## Rb3OsO4 in I4/mmm
SCAN+rVV10 results
remark: doubtful: it includes the strain energy of another functional's geometry
ΔHf: -1.51 eV/atom

## TiVNiSi3 in No. 38
DFT-PBEsol results
ΔHf: -0.52 eV/atom

## TiMnCoGa in No. 216
MACE-MPA-0 (machine-learned potential) results
ΔHf: -0.38 eV/atom

## MgNa2SnSe4 in No. 82
DFT-HSE06 results
remark: doubtful: it relaxed to a cell whose proportions differ from the given one's by over 8%
ΔHf: -1.02 eV/atom

## TaZr2C in Cmmm
DFT (LDA) results
remark: doubtful: it includes the strain energy of another functional's geometry
ΔHf: -0.31 eV/atom

## Sc4FeZnAlGa in No. 160
PET-OMat-S (machine-learned potential) results
ΔHf: -0.40 eV/atom

## MoRu3NiSi7 in No. 25
DFT-PBEsol results
ΔHf: -0.31 eV/atom

## Pb2Te2Se in No. 63
SevenNet-l3i5 (machine-learned potential) results
ΔHf: -0.31 eV/atom

## Hf2TaW6 in C2/m
WC results
remark: doubtful: it includes the strain energy of another functional's geometry
ΔHf: 0.01 eV/atom

## Pb2Hg3S4Se in Imm2
TPSS results
remark: doubtful: it includes the strain energy of another functional's geometry
ΔHf: -0.17 eV/atom

## Y2Sc2O in No. 123
LAK results
remark: doubtful: it includes the strain energy of another functional's geometry
ΔHf: -1.21 eV/atom

## Rb2SeCl4Br2 in No. 139
DFT-r2SCAN results
ΔHf: -1.26 eV/atom